Relaxed structures from a DFT study of Au on Ag's site at the 1/2⟨110⟩ edge dislocation in Ag (Fm-3m)

They can include metastable forms and reference structures, such as a clean host or a free molecule. Learned potentials proposed many of the starting structures, and made any amorphous part.

The defect in the dipole's cell (Ag743Au), relaxed in PBEsol with the first 510 atoms held:
744
Lattice="44.7243 0 0 0.0742 28.0606 2.4825 0 0 9.93" pbc="T T T"
Ag 2.851 1.278 0.74
Ag 17.828 1.309 0.727
Ag 5.831 1.37 0.713
Ag 8.823 1.406 0.7
Ag 11.834 1.407 0.698
Ag 14.84 1.382 0.706
Ag 21.371 8.113 0.733
Ag 44.594 1.149 0.772
Ag 20.813 1.187 0.76
Ag 2.205 8.219 0.763
Ag 18.615 8.267 0.823
Ag 4.942 8.344 0.886
Ag 15.89 8.344 0.969
Ag 7.666 8.354 1.034
Ag 10.408 8.318 1.119
Ag 13.159 8.323 1.093
Ag 7.291 3.689 1.427
Ag 10.323 3.689 1.405
Ag 13.361 3.683 1.412
Ag 16.388 3.652 1.448
Ag 1.283 3.509 1.516
Ag 19.396 3.549 1.497
Ag 4.277 3.631 1.471
Ag 28.517 10.221 1.529
Ag 31.339 10.193 1.513
Ag 34.165 10.188 1.512
Ag 36.99 10.206 1.524
Ag 39.812 10.262 1.542
Ag 25.702 10.288 1.553
Ag 22.903 10.407 1.585
Ag 42.62 10.367 1.566
Ag 0.684 10.513 1.605
Ag 20.121 10.562 1.635
Ag 39.712 17.345 1.584
Ag 25.831 17.373 1.585
Ag 3.462 10.659 1.667
Ag 6.243 10.733 1.748
Ag 17.342 10.686 1.708
Ag 23.053 17.515 1.652
Ag 42.49 17.479 1.653
Ag 0.55 17.631 1.697
Ag 3.353 17.748 1.724
Ag 20.268 17.665 1.696
Ag 6.171 17.817 1.743
Ag 14.646 17.824 1.748
Ag 17.464 17.769 1.726
Ag 9.02 10.729 1.817
Ag 11.79 10.718 1.832
Ag 14.562 10.723 1.789
Ag 8.997 17.844 1.758
Ag 11.822 17.844 1.761
Ag 8.808 5.973 2.09
Ag 11.844 5.965 2.076
Ag 14.892 5.957 2.115
Ag 17.975 5.896 2.209
Ag 5.738 5.956 2.161
Ag 44.409 5.737 2.311
Ag 21.005 5.773 2.288
Ag 2.676 5.865 2.253
Ag 32.761 12.556 2.338
Ag 27.154 12.611 2.386
Ag 29.958 12.569 2.353
Ag 35.565 12.558 2.35
Ag 38.371 12.588 2.378
Ag 24.356 12.707 2.422
Ag 41.173 12.672 2.41
Ag 43.964 12.809 2.443
Ag 7.437 27.154 2.445
Ag 10.408 27.176 2.444
Ag 13.383 27.163 2.445
Ag 21.567 12.853 2.458
Ag 2.026 12.96 2.481
Ag 18.78 12.996 2.5
Ag 4.818 13.067 2.527
Ag 1.503 26.981 2.479
Ag 19.326 27.015 2.471
Ag 4.472 27.089 2.455
Ag 16.354 27.112 2.452
Ag 7.614 13.105 2.576
Ag 10.404 13.104 2.605
Ag 13.193 13.098 2.594
Ag 15.985 13.076 2.55
Ag 43.745 19.926 2.555
Ag 21.801 19.961 2.551
Ag 1.839 20.052 2.575
Ag 4.688 20.14 2.578
Ag 18.983 20.08 2.573
Ag 7.549 20.188 2.581
Ag 10.413 20.203 2.584
Ag 13.275 20.193 2.583
Ag 16.134 20.155 2.579
Ag 1.36 1.215 3.238
Ag 4.34 1.331 3.207
Ag 19.32 1.252 3.226
Ag 7.325 1.394 3.187
Ag 10.328 1.41 3.181
Ag 13.339 1.399 3.183
Ag 16.335 1.353 3.197
Ag 25.595 7.933 3.179
Ag 39.893 7.911 3.177
Ag 22.768 8.042 3.195
Ag 42.737 8.008 3.181
Ag 0.821 8.142 3.21
Ag 28.582 14.949 3.192
Ag 31.373 14.935 3.154
Ag 34.161 14.929 3.153
Ag 36.953 14.933 3.188
Ag 25.787 15.014 3.243
Ag 39.749 14.986 3.238
Ag 19.987 8.192 3.252
Ag 3.578 8.291 3.299
Ag 22.998 15.146 3.287
Ag 42.539 15.107 3.282
Ag 0.601 15.26 3.319
Ag 20.211 15.298 3.324
Ag 17.251 8.322 3.375
Ag 6.304 8.363 3.445
Ag 3.395 15.386 3.351
Ag 17.415 15.407 3.36
Ag 6.198 15.457 3.383
Ag 9.004 15.478 3.409
Ag 11.808 15.476 3.415
Ag 14.612 15.46 3.395
Ag 0.195 22.325 3.434
Ag 3.134 22.431 3.405
Ag 20.63 22.358 3.43
Ag 6.052 22.502 3.391
Ag 8.961 22.537 3.387
Ag 11.866 22.54 3.388
Ag 14.774 22.515 3.392
Ag 17.692 22.455 3.404
Ag 14.527 8.338 3.522
Ag 9.034 8.334 3.572
Ag 11.785 8.315 3.603
Ag 5.781 3.67 3.93
Ag 8.806 3.692 3.894
Ag 11.843 3.686 3.887
Ag 14.876 3.675 3.91
Ag 44.516 3.442 4.017
Ag 20.892 3.481 4.002
Ag 2.778 3.575 3.977
Ag 17.894 3.609 3.955
Ag 27.108 10.249 4.022
Ag 29.928 10.204 4.002
Ag 32.752 10.188 3.993
Ag 35.578 10.193 3.999
Ag 38.402 10.228 4.015
Ag 24.3 10.341 4.05
Ag 41.218 10.309 4.035
Ag 44.016 10.436 4.065
Ag 21.511 10.482 4.09
Ag 2.073 10.59 4.115
Ag 24.442 17.438 4.104
Ag 41.101 17.405 4.104
Ag 18.733 10.634 4.151
Ag 4.852 10.708 4.189
Ag 15.952 10.715 4.233
Ag 21.663 17.594 4.159
Ag 43.88 17.557 4.16
Ag 1.949 17.695 4.195
Ag 18.868 17.723 4.195
Ag 4.76 17.789 4.216
Ag 7.584 17.835 4.234
Ag 10.41 17.846 4.244
Ag 13.234 17.837 4.239
Ag 16.056 17.802 4.22
Ag 1.575 24.684 4.197
Ag 19.252 24.716 4.192
Ag 4.529 24.784 4.176
Ag 7.472 24.844 4.168
Ag 16.298 24.805 4.175
Ag 10.412 24.866 4.168
Ag 13.353 24.854 4.169
Ag 7.633 10.738 4.27
Ag 10.406 10.721 4.314
Ag 13.175 10.72 4.3
Ag 16.433 5.937 4.64
Ag 7.278 5.972 4.6
Ag 10.327 5.968 4.559
Ag 13.363 5.963 4.571
Ag 19.499 5.839 4.736
Ag 4.199 5.92 4.693
Ag 22.495 5.708 4.795
Ag 42.932 5.678 4.812
Ag 1.173 5.801 4.769
Ag 31.359 12.56 4.825
Ag 34.163 12.555 4.823
Ag 36.968 12.568 4.845
Ag 28.556 12.584 4.85
Ag 39.773 12.623 4.877
Ag 25.754 12.651 4.886
Ag 42.57 12.736 4.909
Ag 22.96 12.776 4.922
Ag 0.633 12.886 4.944
Ag 2.988 27.04 4.948
Ag 5.954 27.127 4.931
Ag 14.869 27.143 4.93
Ag 17.839 27.069 4.942
Ag 8.922 27.17 4.926
Ag 11.896 27.174 4.927
Ag 20.174 12.93 4.96
Ag 3.421 13.022 4.986
Ag 17.383 13.045 5.007
Ag 6.216 13.094 5.035
Ag 23.192 19.886 5.006
Ag 42.354 19.851 5.01
Ag 20.397 20.026 5.048
Ag 44.739 26.916 4.976
Ag 20.815 26.952 4.968
Ag 9.01 13.107 5.078
Ag 11.798 13.101 5.087
Ag 14.588 13.092 5.058
Ag 0.425 19.994 5.052
Ag 3.261 20.101 5.06
Ag 17.561 20.123 5.059
Ag 6.118 20.168 5.062
Ag 8.981 20.199 5.065
Ag 11.844 20.201 5.067
Ag 14.705 20.178 5.064
Ag 32.767 14.932 5.63
Ag 35.556 14.927 5.65
Ag 44.594 1.149 5.736
Ag 20.813 1.187 5.725
Ag 2.851 1.278 5.705
Ag 17.828 1.309 5.692
Ag 5.831 1.37 5.678
Ag 8.823 1.406 5.665
Ag 11.834 1.407 5.663
Ag 14.84 1.382 5.671
Ag 24.177 7.982 5.667
Ag 41.318 7.954 5.66
Ag 21.371 8.113 5.698
Ag 44.147 8.07 5.673
Ag 2.206 8.219 5.728
Ag 29.979 14.938 5.652
Ag 38.352 14.95 5.695
Ag 27.184 14.973 5.7
Ag 41.145 15.039 5.744
Ag 24.391 15.073 5.749
Ag 18.615 8.267 5.788
Ag 21.605 15.224 5.789
Ag 43.932 15.184 5.784
Ag 1.997 15.329 5.818
Ag 4.796 15.429 5.849
Ag 18.814 15.36 5.824
Ag 4.942 8.344 5.851
Ag 15.89 8.344 5.934
Ag 16.013 15.44 5.86
Ag 7.601 15.472 5.88
Ag 10.407 15.479 5.898
Ag 13.21 15.471 5.89
Ag 22.113 22.297 5.934
Ag 43.437 22.262 5.939
Ag 1.668 22.382 5.9
Ag 19.157 22.411 5.897
Ag 4.594 22.471 5.879
Ag 7.507 22.523 5.871
Ag 10.414 22.542 5.87
Ag 13.32 22.531 5.872
Ag 16.231 22.489 5.879
Ag 7.666 8.354 5.999
Ag 10.408 8.318 6.084
Ag 13.159 8.323 6.058
Ag 4.277 3.631 6.436
Ag 7.291 3.689 6.392
Ag 10.324 3.689 6.37
Ag 13.361 3.683 6.378
Ag 16.388 3.652 6.413
Ag 1.283 3.509 6.481
Ag 19.396 3.549 6.462
Ag 28.517 10.221 6.494
Ag 31.34 10.193 6.478
Ag 34.165 10.188 6.477
Ag 36.99 10.206 6.489
Ag 25.702 10.289 6.518
Ag 39.812 10.262 6.507
Ag 42.62 10.367 6.531
Ag 39.712 17.345 6.549
Ag 25.831 17.373 6.55
Ag 22.903 10.407 6.55
Ag 0.684 10.512 6.57
Ag 20.121 10.562 6.6
Ag 3.462 10.659 6.632
Ag 23.053 17.515 6.617
Ag 42.49 17.479 6.618
Ag 8.942 24.859 6.65
Ag 6.243 10.733 6.713
Ag 17.343 10.687 6.673
Ag 0.55 17.631 6.662
Ag 3.353 17.748 6.689
Ag 20.268 17.665 6.661
Ag 6.171 17.817 6.708
Ag 8.997 17.844 6.723
Ag 11.822 17.844 6.725
Ag 14.646 17.824 6.713
Ag 17.464 17.769 6.691
Ag 0.092 24.622 6.695
Ag 3.054 24.738 6.667
Ag 20.736 24.657 6.689
Ag 6.001 24.819 6.653
Ag 14.825 24.834 6.654
Ag 17.773 24.765 6.664
Ag 11.883 24.864 6.651
Ag 9.02 10.73 6.781
Ag 11.79 10.718 6.797
Ag 14.563 10.723 6.754
Ag 11.843 5.965 7.041
Ag 5.738 5.956 7.126
Ag 8.807 5.973 7.055
Ag 14.893 5.957 7.08
Ag 2.676 5.865 7.218
Ag 17.974 5.896 7.174
Ag 44.409 5.737 7.276
Ag 21.005 5.773 7.252
Ag 29.958 12.569 7.318
Ag 32.761 12.556 7.303
Ag 35.565 12.558 7.314
Ag 38.371 12.589 7.343
Ag 27.154 12.611 7.351
Ag 24.356 12.707 7.386
Ag 41.173 12.673 7.375
Ag 43.964 12.809 7.408
Ag 21.567 12.853 7.423
Ag 2.026 12.96 7.446
Ag 1.503 26.981 7.444
Ag 19.326 27.015 7.436
Ag 4.472 27.089 7.42
Ag 16.354 27.112 7.416
Ag 7.437 27.154 7.41
Ag 10.408 27.176 7.409
Ag 13.383 27.163 7.411
Ag 18.78 12.996 7.465
Ag 4.818 13.067 7.492
Ag 7.614 13.105 7.541
Ag 15.985 13.076 7.515
Ag 43.745 19.926 7.52
Ag 21.801 19.961 7.516
Ag 1.839 20.052 7.54
Ag 4.688 20.14 7.543
Ag 18.983 20.08 7.538
Ag 7.549 20.188 7.546
Ag 10.413 20.203 7.549
Ag 13.275 20.193 7.548
Ag 16.134 20.155 7.544
Ag 10.404 13.104 7.57
Ag 13.192 13.098 7.559
Ag 10.327 1.41 8.146
Ag 13.339 1.398 8.148
Ag 25.595 7.933 8.144
Ag 39.893 7.911 8.141
Ag 42.737 8.008 8.146
Ag 31.374 14.934 8.119
Ag 34.161 14.929 8.118
Ag 1.36 1.215 8.203
Ag 4.34 1.331 8.172
Ag 19.32 1.252 8.191
Ag 7.325 1.394 8.152
Ag 16.335 1.353 8.162
Ag 22.768 8.043 8.16
Ag 0.821 8.142 8.175
Ag 19.987 8.192 8.217
Ag 28.582 14.949 8.157
Ag 36.954 14.932 8.153
Ag 25.787 15.014 8.208
Ag 39.749 14.986 8.203
Ag 42.539 15.107 8.247
Ag 3.578 8.291 8.264
Ag 17.251 8.322 8.34
Ag 22.998 15.146 8.252
Ag 0.601 15.26 8.284
Ag 20.211 15.298 8.289
Ag 3.395 15.386 8.316
Ag 17.414 15.407 8.325
Ag 6.198 15.457 8.348
Ag 6.304 8.363 8.41
Ag 9.004 15.478 8.374
Ag 11.808 15.476 8.38
Ag 14.612 15.46 8.36
Ag 0.196 22.325 8.399
Ag 3.134 22.43 8.37
Ag 20.63 22.358 8.395
Ag 6.052 22.502 8.356
Ag 8.961 22.537 8.352
Ag 11.866 22.54 8.353
Ag 14.774 22.515 8.357
Ag 17.692 22.455 8.369
Ag 9.034 8.333 8.537
Ag 14.527 8.338 8.487
Ag 11.785 8.315 8.568
Ag 2.778 3.575 8.942
Ag 17.894 3.609 8.92
Ag 5.782 3.67 8.895
Ag 8.805 3.692 8.86
Ag 11.843 3.686 8.852
Ag 14.877 3.675 8.874
Ag 44.516 3.442 8.982
Ag 20.893 3.481 8.967
Ag 27.108 10.249 8.987
Ag 29.928 10.204 8.967
Ag 32.752 10.188 8.958
Ag 35.578 10.193 8.964
Ag 38.402 10.228 8.98
Ag 24.3 10.341 9.015
Ag 41.218 10.309 9
Ag 44.016 10.436 9.03
Ag 21.51 10.483 9.055
Ag 2.073 10.59 9.08
Ag 18.732 10.634 9.116
Ag 24.442 17.438 9.068
Ag 41.101 17.405 9.068
Ag 21.663 17.594 9.123
Ag 43.88 17.557 9.124
Ag 4.529 24.783 9.141
Ag 7.472 24.844 9.133
Ag 16.298 24.805 9.14
Ag 10.413 24.866 9.133
Ag 13.353 24.854 9.134
Ag 4.852 10.708 9.154
Ag 7.633 10.737 9.235
Ag 15.952 10.715 9.198
Ag 1.949 17.695 9.159
Ag 18.868 17.723 9.159
Ag 4.761 17.789 9.18
Ag 7.584 17.835 9.198
Ag 10.41 17.847 9.208
Ag 13.234 17.837 9.203
Ag 16.056 17.802 9.184
Ag 1.575 24.684 9.162
Ag 19.252 24.716 9.157
Ag 10.405 10.721 9.279
Ag 13.175 10.721 9.265
Ag 10.328 5.968 9.524
Ag 13.363 5.963 9.535
Ag 16.434 5.937 9.606
Ag 7.278 5.973 9.566
Ag 1.173 5.801 9.734
Ag 19.5 5.839 9.701
Ag 4.199 5.92 9.658
Ag 22.495 5.708 9.76
Ag 42.932 5.678 9.777
Ag 28.556 12.584 9.816
Ag 31.36 12.56 9.79
Ag 34.163 12.555 9.788
Ag 36.968 12.568 9.81
Ag 39.773 12.623 9.842
Ag 25.754 12.651 9.851
Ag 42.57 12.736 9.874
Ag 22.961 12.776 9.887
Ag 0.633 12.886 9.909
Ag 20.174 12.93 9.925
Ag 44.739 26.916 9.94
Ag 2.988 27.04 9.912
Ag 20.815 26.952 9.932
Ag 5.954 27.127 9.895
Ag 14.869 27.143 9.894
Ag 17.839 27.069 9.906
Ag 8.921 27.17 9.89
Ag 11.896 27.174 9.892
Ag 3.421 13.022 9.951
Ag 17.383 13.045 9.972
Ag 6.216 13.094 10
Ag 9.01 13.106 10.043
Ag 14.588 13.092 10.023
Ag 23.192 19.886 9.97
Ag 42.354 19.851 9.974
Ag 0.425 19.994 10.016
Ag 20.397 20.026 10.012
Ag 3.261 20.101 10.024
Ag 17.561 20.123 10.023
Ag 6.118 20.168 10.026
Ag 8.981 20.199 10.029
Ag 11.844 20.201 10.031
Ag 14.705 20.178 10.028
Ag 11.798 13.101 10.052
Ag 24.177 7.982 10.632
Ag 41.318 7.954 10.625
Ag 44.147 8.07 10.638
Ag 29.979 14.938 10.616
Ag 32.767 14.932 10.595
Ag 35.557 14.928 10.613
Ag 38.352 14.95 10.66
Ag 27.184 14.973 10.664
Ag 41.145 15.039 10.708
Ag 24.391 15.073 10.713
Ag 43.932 15.184 10.748
Ag 21.605 15.224 10.753
Ag 1.997 15.329 10.782
Ag 4.796 15.429 10.813
Ag 16.014 15.439 10.824
Ag 18.814 15.36 10.788
Ag 7.601 15.472 10.844
Ag 4.595 22.471 10.843
Ag 7.507 22.523 10.835
Ag 10.414 22.542 10.834
Ag 13.32 22.531 10.836
Ag 16.231 22.489 10.843
Ag 10.406 15.479 10.862
Ag 13.21 15.471 10.854
Ag 22.113 22.297 10.898
Ag 43.437 22.262 10.903
Ag 1.668 22.382 10.864
Ag 19.158 22.411 10.861
Ag 3.054 24.739 11.631
Ag 6.002 24.819 11.617
Ag 14.825 24.834 11.618
Ag 17.773 24.765 11.628
Ag 8.943 24.859 11.614
Ag 11.883 24.864 11.615
Ag 0.092 24.622 11.659
Ag 20.736 24.657 11.653
Ag 26.768 0.944 0.815
Ag 29.74 0.881 0.826
Ag 32.712 0.863 0.834
Ag 35.684 0.87 0.828
Ag 38.652 0.923 0.82
Ag 41.619 1.02 0.8
Ag 23.795 1.052 0.793
Ag 22.385 3.413 1.539
Ag 28.304 3.215 1.58
Ag 31.247 3.176 1.587
Ag 34.189 3.171 1.588
Ag 37.128 3.2 1.585
Ag 25.353 3.294 1.567
Ag 40.073 3.27 1.574
Ag 43.031 3.378 1.551
Ag 32.773 19.719 2.147
Ag 30.026 19.702 2.204
Ag 35.521 19.691 2.204
Ag 41.464 5.625 2.344
Ag 23.973 5.651 2.331
Ag 27.3 19.697 2.344
Ag 38.247 19.675 2.345
Ag 29.819 5.511 2.363
Ag 32.726 5.492 2.367
Ag 35.632 5.503 2.367
Ag 38.542 5.545 2.361
Ag 26.905 5.562 2.354
Ag 24.57 19.806 2.479
Ag 40.977 19.774 2.482
Ag 40.269 26.726 2.54
Ag 25.291 26.754 2.534
Ag 43.25 26.849 2.508
Ag 22.306 26.884 2.501
Ag 31.278 26.631 2.57
Ag 34.288 26.625 2.571
Ag 37.286 26.649 2.565
Ag 28.278 26.666 2.562
Ag 31.308 7.837 3.17
Ag 34.17 7.832 3.171
Ag 28.447 7.867 3.174
Ag 37.034 7.854 3.174
Ag 28.252 0.906 3.303
Ag 31.224 0.865 3.312
Ag 34.201 0.86 3.313
Ag 37.17 0.891 3.306
Ag 25.282 0.993 3.288
Ag 40.135 0.966 3.294
Ag 22.304 1.118 3.26
Ag 43.106 1.082 3.269
Ag 23.609 22.231 3.48
Ag 41.942 22.197 3.485
Ag 26.657 22.116 3.567
Ag 38.896 22.091 3.57
Ag 29.734 22.071 3.652
Ag 32.778 22.07 3.675
Ag 35.821 22.059 3.653
Ag 32.772 17.315 3.92
Ag 35.542 17.3 3.949
Ag 23.871 3.349 4.037
Ag 41.55 3.32 4.046
Ag 27.222 17.331 4.026
Ag 30.001 17.311 3.95
Ag 38.321 17.309 4.024
Ag 26.83 3.249 4.058
Ag 29.775 3.191 4.066
Ag 32.718 3.166 4.071
Ag 35.659 3.182 4.069
Ag 38.6 3.23 4.064
Ag 22.225 24.59 4.223
Ag 43.328 24.555 4.23
Ag 31.26 24.348 4.342
Ag 34.301 24.342 4.342
Ag 28.229 24.369 4.317
Ag 37.329 24.351 4.32
Ag 40.338 24.427 4.272
Ag 25.218 24.456 4.267
Ag 31.397 19.716 4.644
Ag 34.149 19.71 4.644
Ag 28.363 5.533 4.842
Ag 31.273 5.497 4.848
Ag 34.179 5.493 4.849
Ag 37.086 5.52 4.848
Ag 25.442 5.602 4.827
Ag 40.001 5.581 4.837
Ag 28.661 19.689 4.752
Ag 36.885 19.672 4.752
Ag 25.938 19.738 4.9
Ag 39.609 19.71 4.902
Ag 29.779 26.643 5.049
Ag 26.782 26.703 5.032
Ag 38.779 26.68 5.036
Ag 23.798 26.816 5
Ag 41.759 26.784 5.007
Ag 32.783 26.625 5.055
Ag 35.786 26.631 5.052
Ag 29.877 7.848 5.654
Ag 32.739 7.832 5.652
Ag 35.602 7.839 5.655
Ag 27.019 7.895 5.659
Ag 38.464 7.878 5.658
Ag 26.767 0.944 5.78
Ag 29.733 0.883 5.787
Ag 32.712 0.857 5.792
Ag 35.691 0.873 5.79
Ag 38.653 0.923 5.785
Ag 41.619 1.02 5.765
Ag 23.795 1.052 5.758
Ag 40.428 22.137 6.005
Ag 25.123 22.167 6.001
Ag 28.2 22.085 6.1
Ag 37.353 22.066 6.101
Ag 31.26 22.068 6.153
Ag 34.296 22.062 6.153
Ag 31.387 17.315 6.41
Ag 34.157 17.309 6.409
Ag 28.303 3.216 6.546
Ag 31.247 3.174 6.55
Ag 25.353 3.294 6.532
Ag 40.074 3.27 6.54
Ag 22.385 3.413 6.504
Ag 43.031 3.378 6.516
Ag 28.613 17.313 6.467
Ag 36.931 17.296 6.466
Ag 34.188 3.169 6.552
Ag 37.13 3.202 6.551
Ag 23.72 24.521 6.727
Ag 41.835 24.488 6.732
Ag 32.781 24.342 6.823
Ag 35.814 24.341 6.817
Ag 26.722 24.402 6.775
Ag 29.745 24.353 6.815
Ag 38.836 24.379 6.779
Ag 32.773 19.719 7.112
Ag 30.026 19.703 7.17
Ag 35.521 19.691 7.17
Ag 29.82 5.511 7.328
Ag 32.726 5.492 7.331
Ag 35.631 5.502 7.332
Ag 38.543 5.546 7.327
Ag 26.905 5.563 7.319
Ag 41.464 5.625 7.309
Ag 23.972 5.651 7.296
Ag 27.3 19.697 7.309
Ag 38.247 19.675 7.309
Ag 24.57 19.806 7.444
Ag 40.977 19.774 7.447
Ag 31.278 26.629 7.537
Ag 34.288 26.624 7.538
Ag 37.286 26.648 7.527
Ag 28.277 26.665 7.523
Ag 40.269 26.726 7.505
Ag 25.291 26.754 7.5
Ag 43.25 26.849 7.474
Ag 22.306 26.884 7.466
Ag 31.308 7.837 8.135
Ag 34.17 7.832 8.136
Ag 28.448 7.867 8.139
Ag 37.034 7.854 8.139
Ag 22.304 1.118 8.224
Ag 43.106 1.082 8.234
Ag 28.253 0.907 8.269
Ag 31.223 0.864 8.273
Ag 34.199 0.858 8.275
Ag 37.169 0.891 8.273
Ag 25.283 0.993 8.253
Ag 40.134 0.966 8.259
Ag 23.609 22.231 8.445
Ag 41.942 22.197 8.449
Ag 26.656 22.116 8.531
Ag 38.896 22.091 8.534
Ag 29.74 22.074 8.619
Ag 32.778 22.068 8.642
Ag 35.814 22.062 8.62
Ag 30.001 17.311 8.915
Ag 32.772 17.315 8.885
Ag 35.543 17.3 8.914
Ag 26.83 3.249 9.023
Ag 29.779 3.187 9.03
Ag 32.718 3.167 9.034
Ag 35.655 3.178 9.033
Ag 38.6 3.23 9.029
Ag 23.872 3.349 9.002
Ag 41.55 3.319 9.011
Ag 27.222 17.331 8.991
Ag 38.321 17.309 8.989
Ag 40.337 24.427 9.238
Ag 25.219 24.456 9.233
Ag 22.225 24.59 9.188
Ag 43.328 24.555 9.195
Ag 31.26 24.349 9.309
Ag 34.3 24.343 9.311
Ag 28.23 24.368 9.28
Ag 37.328 24.351 9.283
Ag 31.398 19.716 9.609
Ag 34.149 19.71 9.609
Ag 28.662 19.69 9.715
Ag 36.885 19.673 9.715
Ag 28.365 5.531 9.807
Ag 31.274 5.498 9.812
Ag 34.179 5.493 9.814
Ag 37.085 5.518 9.812
Ag 25.442 5.602 9.792
Ag 40.001 5.581 9.802
Ag 25.938 19.738 9.865
Ag 39.609 19.71 9.867
Ag 29.772 26.642 10.014
Au 32.782 26.623 10.02
Ag 35.792 26.632 10.017
Ag 26.786 26.703 9.997
Ag 38.776 26.68 10.001
Ag 23.799 26.816 9.965
Ag 41.759 26.784 9.972
Ag 29.877 7.848 10.619
Ag 32.739 7.832 10.618
Ag 35.602 7.839 10.62
Ag 27.02 7.894 10.623
Ag 38.464 7.877 10.623
Ag 40.428 22.137 10.97
Ag 25.123 22.167 10.966
Ag 28.197 22.084 11.062
Ag 31.26 22.07 11.12
Ag 34.295 22.064 11.12
Ag 37.356 22.065 11.064
Ag 28.613 17.313 11.432
Ag 31.387 17.315 11.375
Ag 34.157 17.309 11.374
Ag 36.931 17.296 11.43
Ag 26.721 24.403 11.74
Ag 38.836 24.379 11.744
Ag 23.72 24.521 11.691
Ag 41.835 24.488 11.697
Ag 32.78 24.346 11.796
Ag 35.822 24.339 11.785
Ag 29.738 24.351 11.783
